DFT results

r2SCAN meta-GGA run on HfPt6Ta in P63/mmc, hexagonal finished: total magnetic moment per atom = 0.00 μB/atom
r2SCAN+U run on F3Fe in Fd-3m, cubic finished: total magnetic moment per atom = 0.00 μB/atom
HSE06 hybrid DFT run on BPSi2 in I-42d, tetragonal finished: total magnetic moment per atom = 0.00 μB/atom
HSE06+D3 run on Sn5Te6 in R-3m finished: total magnetic moment per atom = 0.00 μB/atom